Calculated properties

Within PBEsol on HSE06 geometries, the Al-F pair (Al_Si–F_O) in low quartz (SiO2) (charge +1, spin 1/2, about C1 symmetry, nucleus: O with 1 Si at 1.65 Å and 1 Al at 1.72 Å, with the most spin) (remark: HSE06, which gave the structure, may spread the hole too far; the sign means little, as η is near 1) is found to have a ¹⁷O quadrupole coupling constant of 4.80 MHz.

The N-N pair (N_i–N_i) in monoclinic HfO2 (charge +1, spin 1/2, about C1 symmetry, nucleus: O with 1 N at 1.38 Å and 3 Hf at 2.12 to 2.52 Å, 1.38 Å from the atom with the most spin) was studied in r2SCAN on HSE06 geometries (remark: this charge is never the stable one), where its ¹⁷O quadrupole coupling constant equals -12.3 MHz and its Voronoi atomic spin population ρ equals 0.114 electrons.

F at an interstitial site (F_i) in monoclinic InGaZnO4 (space group P2/m) (Ga and Zn ordered in rows, charge +2, spin 3/2, about Cs symmetry, nucleus: O with 2 Ga at 1.82 to 2.10 Å and 2 Zn at 2.14 to 2.17 Å, 2.32 Å from the atom with the most spin) was studied in r2SCAN on HSE06 geometries, where its ¹⁷O quadrupole coupling constant equals -4.00 MHz and its Voronoi atomic spin population ρ equals 0.325 electrons.